DFT results

Ca6SrGe (P4/mmm) / SevenNet-0 (machine-learned potential) / G_Hill 5.34 GPa / VRH Young's modulus 14.57 GPa / elastic constant C11 20.56 GPa / elastic constant C12 17.19 GPa / elastic constant C13 14.62 GPa / elastic constant C33 29.94 GPa
In2CdS4 (I-4) / r²SCAN / G_Hill 16.16 GPa / VRH Young's modulus 41.55 GPa / elastic constant C11 42.37 GPa / elastic constant C12 25.79 GPa / elastic constant C13 27.02 GPa